Calculated properties

Calculations on the etch step (*O)2Si(OH)2 + H3PO4(g) → (*O)Si(OH)2(OPO(OH)2) + *OH (H3PO4 breaking the Si-O back bond) on α-quartz SiO2(0001) with 9.7 geminal silanols per nm² (1.44 nm² cell) with transition-state theory on HSE06-D3(BJ)//r2SCAN+rVV10 with a ωB97M-V cluster correction (remark: r2SCAN+rVV10 missed its lab check on barriers) yield a log₁₀ of the barrier-crossing rate (s⁻¹ per free site) from the gas phase at 250 °C and 1 Torr of -10.5, a log₁₀ of the barrier-crossing rate (s⁻¹ per free site) from the gas phase at 600 °C and 1 Torr of -6.7, a decadic logarithm of the barrier-crossing rate constant in s⁻¹ from the adsorbed state at 25 °C of -21.4, a decadic logarithm of the barrier-crossing rate constant in s⁻¹ from the adsorbed state at 250 °C of -7.4 and a decadic logarithm of the barrier-crossing rate constant in s⁻¹ from the adsorbed state at 600 °C of 0.1.
With one-shot HSE06 on r2SCAN+rVV10 orbitals and geometries, we obtain for a free-standing (11-20) film of 10 cation layers cut from wurtzite (P63mc) ZnO (with 1 H2O taken up on each face per 29 Å² cell) (remark: not checked against measurements; sensitive to the arrangement of H; the k-mesh can miss a band edge) a mean IE of the two faces of 7.43 eV, an electron affinity averaged over both surfaces of 4.60 eV and a calculated VBM–CBM gap (counting any surface states) of 2.84 eV.
Calculations on β-phase Si3N4(0001) with 6.0 NH2 and 6.0 NH per square nanometre and PH3 adsorbed on it (molecularly adsorbed at 0.67 per nm²) with r2SCAN+rVV10 yield a shortest nonbonded distance from P of the adsorbed species to N of the substrate surface of 3.27 Å and a maximum adsorption-induced P–H bond length change of 0.005 Å.
Calculations on a molybdenum adatom on platinum (111) with r2SCAN+rVV10 (remark: the program warned about an electronic state) yield a shortest distance to an Pt atom at the most stable adsorption site of 2.32 Å, an adsorption height at the most stable site, measured from the clean surface's topmost atom of 1.54 Å, an atoms-in-molecules (AIM) charge at the lowest-energy site of 1.04 e, an adatom local spin magnetic moment, magnitude, by Hirshfeld analysis at the energetically most favourable site of 0.00 μ_B and a hcp-hollow energy minus fcc-hollow energy of 0.150 eV.
With RPBE//r2SCAN+rVV10, we obtain for the reaction AsH3(g) → AsH2* + H* (dissociative adsorption; AsH2 goes to the Ga atom and H to the P atom) at two bonded surface atoms (bare Ga and bare P) on clean (110) face of In0.5Ga0.5P (surface cell area 1.36 nm²) (remark: not checked against measurements; one random arrangement of the alloy) a reactant adsorption energy (negative if bound) of -0.05 eV and an energy of the product relative to the separated reactants of -0.36 eV.
With ωB97M-V//ωB97X-D3(BJ), we obtain for gaseous BCl(OH)2 (name: chlorodihydroxyborane) an energy of the optimised cation relative to the vertically ionised molecule of -0.62 eV.
With r2SCAN with semicore states, we obtain for a Zn atom (bonded to 4 O at 1.94 to 2.07 Å) in amorphous In-Zn oxide (In:Zn = 2:1) (defect-free, quenched sample 2) (remark: such values missed their lab check; a learned potential made the glass) a ⁶⁷Zn quadrupolar coupling constant C_Q of 19.0 MHz.
With r2SCAN+rVV10, we obtain for MoCl5 adsorbed on a full inhibitor layer of diethyl disulfide (bound by Et2S2 → 2 C2H5S*; 2.6 per nm²), less one molecule per cell, on bare Mo(110) (1.54 nm² cell) (remark: not checked against measurements; the inhibitors move aside, over an unknown barrier) a molecular ΔE_ads (negative for binding) of -6.76 eV.
With CCSD(T)//ωB97X-D3(BJ), we obtain for the gas-phase dissociation InMe(iPr) → In(iPr) + CH3 (remark: not checked against measurements) a bond cleavage energy at 0 K of 1.11 eV.
With r2SCAN+rVV10, we obtain for the reaction Ge2H6(g) → GeH3* + GeH3* (dissociative adsorption; GeH3 goes to the Si rest atom and GeH3 to the Si adatom) at an adatom and the nearest rest atom (bare Si and bare Si) on clean Si(111)-(2×2) with adatoms (surface cell area 1.54 nm²) a TS bond distance Ge-Si, shorter of the two bonds formed in the reaction of 2.89 Å, a TS bond distance Ge-Si, longer of the two bonds formed in the reaction of 2.95 Å, a transition-state interatomic distance of the Ge–Ge bond broken in the reaction of 2.59 Å and a lower bound on the magnitude of the imaginary frequency at the transition state of 154 cm^-1.
With r2SCAN-D4//ωB97X-D3(BJ), we obtain for the gas-phase DEA pathway from C2H5Cl to the fragment anion CH3⁻ and its neutral counterpart CH2Cl (parent molecule: chloroethane) (remark: not checked against measurements) a minimum energy thermochemically required for the reaction at 0 K of 3.53 eV.
With PBE0-D3(BJ)//ωB97X-D3(BJ), we obtain for the gas-phase dissociative electron attachment e⁻ + MoF4 → MoF3⁻ + F (remark: not checked against measurements; a ground state's spin is unsure) a minimum energy thermochemically required for the reaction at 0 K of 3.24 eV.
Calculations on V(O) in HfZrO4 (Pc) (O site, CN = 2 Hf + 2 Zr, ⟨d⟩ = 2.19 Å, M = 1 μB (q = -1) and 0 μB (q = -2)) with r2SCAN (remark: one charge would lose its carrier to a band; such values missed their lab check) yield a relaxation energy in charge state -1, from the equilibrium geometry of charge state -2 of 0.68 eV, an electron–phonon coupling strength (Huang–Rhys factor) in charge state -1, from the geometry of charge state -2 of 17, an effective phonon energy ħΩ in charge state -1, along the -1/-2 configuration coordinate of 30 meV and an effective phonon energy ħΩ in charge state -2, along the -1/-2 configuration coordinate of 28 meV.
With HSE06 ΔSCF on r2SCAN+rVV10 geometries, we obtain for a C atom (in C2H5Zn; bonded to 3 H and C) of reacted ZnEt2 (split into C2H5Zn (on O) and C2H5 (on Al)) on OH-terminated amorphous Al2O3 (7.2 OH nm⁻²) (adsorbate coverage of 0.45 per nm²) (remark: not checked against measurements; one small patch, and a learned potential made the glass; the surface is metastable, as it has a lower form; other products may be lower) a core-level C 1s binding-energy shift (relative to C bonded to 3 H and C in gaseous ZnEt2) of -0.86 eV.
Calculations on tetragonal (P42/nmc) HfO2 with Ba on 6.25% of the cation sites and compensating vacancies on 3.12% of the O sites (clamped to the polar phase's (001) plane at +2% biaxial strain, in its own lowest orientation, one quasi-random Hf30Ba2O62 cell) with r2SCAN+rVV10 (remark: the tetragonal cell is distorted, and is tetragonal only on average) yield a mean Z* of Ba of 2.83 e, a mean Z* of Hf of 5.16 e and a mean Z* of O of -2.59 e.
Calculations on the SiH2N(CH3)2 adsorbate on a Ni/Si-terminated NiSi(010) slab (bulk axes b < a < c) with rev-vdW-DF2 (remark: this method missed its lab check) yield an energy of formation from CH4(g), NH3(g), SiH4(g) and H2(g) of -0.36 eV.